Q: What does r2SCAN meta-GGA give for monoclinic WRe [C2/m, no. 12]?
A: The volume is 15 Å³ per atom.

Task: estimate the r2SCAN+rVV10 result for trigonal GaAlS3 [P-3m1, no. 164].
Answer: volume 20 Å³ per atom